crystal, symmetry, system, theory, result
NbNi3 (0001) surface, #166, 19.2 Å film, r2SCAN+rVV10, average DOS within approximately ±0.2 eV of the Fermi level 0.463 states/eV per atom
Mo2CrRuN4, P-3m1, "(10-10) surface, 7.3 Å film", r²SCAN, average DOS within approximately ±0.2 eV of the Fermi level 0.511 states/eV per atom; spin polarization ratio near the Fermi energy 20.89 %; largest local spin magnetic moment μ_spin 2.352 μB
Y3C2, #164, -, SG4, average DOS within approximately ±0.2 eV of the Fermi level 0.444 states/eV per atom
InSnSb, #186, -, HSE, average DOS within approximately ±0.2 eV of the Fermi level 0.359 states/eV per atom